Calculated properties

According to Boltzmann transport at a constant relaxation time (r²SCAN's bands fitted to HSE06's, with spin-orbit coupling), AlIn₇As₈ [F4̄3m] (temperature: 900, bands: hse06, doping: 19) has a p-type Seebeck coefficient S (10¹⁹ cm⁻³, 900 K, CRTA) of 429 μV/K, a transport effective mass at a hole density of 10¹⁹ cm⁻³ and 900 K of 0.56 m_0, a p-type complexity factor Nv*K* at 900 K and p = 10¹⁹ cm⁻³ of 2.3, a maximum p-type power factor at 900 K (τ = 10 fs) of 45.0 μW/(cm K²), a peak thermoelectric power factor (PF) for holes along the most favourable axis at 900 K with a constant relaxation time of 10 fs of 45.0 μW/(cm K²) and a thermoelectric power factor (PF) anisotropy ratio, best/worst axis, with hole doping optimised for the best axis (T = 900 K) of 1.0.

At the Boltzmann transport at a constant relaxation time (r²SCAN's bands fitted to HSE06's, with spin-orbit coupling) level, 1T-tin diselenide (temperature: 900, bands: hse06, doping: 19) shows a p-type Seebeck coefficient S (10¹⁹ cm⁻³, 900 K, CRTA) of 525 μV/K, a transport effective mass at a hole density of 10¹⁹ cm⁻³ and 900 K of 0.84 m_0, a p-type complexity factor Nv*K* at 900 K and p = 10¹⁹ cm⁻³ of 3.8, a maximum p-type power factor at 900 K (τ = 10 fs) of 76.1 μW/(cm K²), a peak thermoelectric power factor (PF) for holes along the most favourable axis at 900 K with a constant relaxation time of 10 fs of 81.5 μW/(cm K²) and a thermoelectric power factor (PF) anisotropy ratio, best/worst axis, with hole doping optimised for the best axis (T = 900 K) of 1.3.

At the Boltzmann transport at a constant relaxation time (r²SCAN's bands fitted to HSE06's, with spin-orbit coupling) level, Pb2SeS [R-3m] (temperature: 900, bands: hse06, doping: 19) shows a p-type Seebeck coefficient S (10¹⁹ cm⁻³, 900 K, CRTA) of 211 μV/K, a transport effective mass at a hole density of 10¹⁹ cm⁻³ and 900 K of 0.17 m_0, a p-type complexity factor Nv*K* at 900 K and p = 10¹⁹ cm⁻³ of 3.5, a maximum p-type power factor at 900 K (τ = 10 fs) of 112.1 μW/(cm K²), a peak thermoelectric power factor (PF) for holes along the most favourable axis at 900 K with a constant relaxation time of 10 fs of 112.9 μW/(cm K²) and a thermoelectric power factor (PF) anisotropy ratio, best/worst axis, with hole doping optimised for the best axis (T = 900 K) of 1.0.

According to Boltzmann transport at a constant relaxation time (r²SCAN's bands fitted to HSE06's, with spin-orbit coupling), ilmenite-type CuVO3 [R-3] (temperature: 900, bands: hse06, doping: 19) has a p-type Seebeck coefficient S (10¹⁹ cm⁻³, 900 K, CRTA) of 693 μV/K, a transport effective mass at a hole density of 10¹⁹ cm⁻³ and 900 K of 7.78 m_0, a p-type complexity factor Nv*K* at 900 K and p = 10¹⁹ cm⁻³ of 1.0, a maximum p-type power factor at 900 K (τ = 10 fs) of 32.3 μW/(cm K²), a peak thermoelectric power factor (PF) for holes along the most favourable axis at 900 K with a constant relaxation time of 10 fs of 34.4 μW/(cm K²) and a thermoelectric power factor (PF) anisotropy ratio, best/worst axis, with hole doping optimised for the best axis (T = 900 K) of 1.2.

At the Boltzmann transport at a constant relaxation time (r²SCAN's bands fitted to HSE06's, with spin-orbit coupling) level, zinc silicate-III [Pnma] (temperature: 900, bands: hse06, doping: 19) shows a p-type Seebeck coefficient S (10¹⁹ cm⁻³, 900 K, CRTA) of 615 μV/K, a transport effective mass at a hole density of 10¹⁹ cm⁻³ and 900 K of 4.37 m_0, a p-type complexity factor Nv*K* at 900 K and p = 10¹⁹ cm⁻³ of 0.9, a maximum p-type power factor at 900 K (τ = 10 fs) of 29.8 μW/(cm K²), a peak thermoelectric power factor (PF) for holes along the most favourable axis at 900 K with a constant relaxation time of 10 fs of 40.0 μW/(cm K²) and a thermoelectric power factor (PF) anisotropy ratio, best/worst axis, with hole doping optimised for the best axis (T = 900 K) of 1.7.

According to Boltzmann transport at a constant relaxation time (r²SCAN's bands fitted to HSE06's, with spin-orbit coupling), Ag2ZnSnTe4 [I-4] (temperature: 900, bands: hse06, doping: 19) has a p-type Seebeck coefficient S (10¹⁹ cm⁻³, 900 K, CRTA) of 397 μV/K, a transport effective mass at a hole density of 10¹⁹ cm⁻³ and 900 K of 0.52 m_0, a p-type complexity factor Nv*K* at 900 K and p = 10¹⁹ cm⁻³ of 1.7, a maximum p-type power factor at 900 K (τ = 10 fs) of 29.9 μW/(cm K²), a peak thermoelectric power factor (PF) for holes along the most favourable axis at 900 K with a constant relaxation time of 10 fs of 32.0 μW/(cm K²) and a thermoelectric power factor (PF) anisotropy ratio, best/worst axis, with hole doping optimised for the best axis (T = 900 K) of 1.1.